DFT results

## ScZrN in P-6m2
HSEsol results
bulk modulus B: 135 GPa

## C5CrSi3Ti in No. 156
DFT (PBEsol) results
V/N: 11.0 Å3/atom

## intermetallic YCoSn2 in No. 63
r2SCAN meta-GGA results
V/N: 20.5 Å3/atom

## intermetallic AgPd in No. 129, (4,4) superlattice
HSE06 hybrid DFT results
theoretical band gap: 0.00 eV

## As2Ba4BrH in No. 166, -1.5% (0001) biaxial strain
SOGGA results
theoretical smallest valence-to-conduction band gap at the same k-point: 1.151 eV

## GaAl3N2P2 in Pm, +3% uniaxial strain along [001]
GW (G0W0@HSE06) results
theoretical band gap: 1.86 eV

## intermetallic HfIr7 in No. 225
MACE-MPA-0 (machine-learned potential) results
heat of formation: -0.39 eV atom⁻¹

## rutile TiO2 in P42/mnm
DFT-LDA results
mean clamped-ion dielectric constant: 8.153
polarization-averaged long-wavelength refractive index: 2.855
birefringence (n_e − n_o): 0.241
experimental value: electronic permittivity = 7.37 (rutile, weighted mean over directions), refractive index = 2.616 (rutile, at 589 nm, lower of two principal indices), size of the birefringence = 0.287 (rutile, visible)